Simulation summary

Si2CGe in No. 8, (010) slab, thickness t = 5.1 Å; PBEsol; E_surf: 1.3 J/m2
Ag in C2/m, (100) surface, 8.8 Å film; PBE; E_surf: 0.9 J/m2 [expt.: Ag (Fm-3m): mean surface energy = 1.13 J/m² (solid-vapor interface)]